Calculated properties

Calculations on a Xe atom (bonded to Si of the surface) of reacted XeF2 (split into Xe (on Si) and 2 × F (on Si)) on clean β-Si3N4(0001) surface (0.67 nm⁻² coverage) with PBEsol ΔSCF on r2SCAN+rVV10 geometries (remark: its lab check passed, but had no case like this; the surface is metastable, as it has a lower form; other products may be lower; less sure, as electrons probably drifted into a level that the hole pulls down) yield a core-level Xe 3d5/2 binding energy (from the vacuum level of the adsorbate-free surface, calibrated to one measured line) of 676.10 eV.

With PBEsol ΔSCF on r2SCAN+rVV10 geometries, we obtain for a Xe atom (no bond to the surface) of reacted XeF2 (split into Xe (with no bond to the surface) and 2 × F (on Hf)) on aminated m-HfO2(001) with 3.8 bridging NH2/nm² and 3.8 bridging OH/nm² (0.95 nm⁻² coverage) (remark: its lab check passed, but had no case like this; the surface is metastable, as it has a lower form; other products may be lower) a core-level Xe 3d5/2 binding energy (from the vacuum level of the adsorbate-free surface, calibrated to one measured line) of 674.94 eV.

With HSE06 ΔSCF on r2SCAN+rVV10 geometries, we obtain for a Xe atom (no bond to the surface) of reacted XeF2 (split into Xe (with no bond to the surface) and 2 × F (on Si)) on Si(111):Cl with a single Cl on every topmost Si atom (0.87 nm⁻² coverage) (remark: its lab check passed, but had no case like this; other products may be lower) a core-level Xe 3d5/2 binding energy (from the vacuum level of the adsorbate-free surface, calibrated to one measured line) of 675.08 eV.

Calculations on a Xe atom (bonded to 2 F) of intact adsorbed XeF2 on bare anatase TiO2(101) (coverage 0.86 per nm²) with r2SCAN ΔSCF on r2SCAN+rVV10 geometries (remark: its lab check passed, but had no case like this; at best metastable, as a reacted form is lower; less sure, as electrons probably drifted into a level that the hole pulls down) yield a core-level Xe 3d5/2 binding energy (from the vacuum level of the adsorbate-free surface, calibrated to one measured line) of 678.36 eV.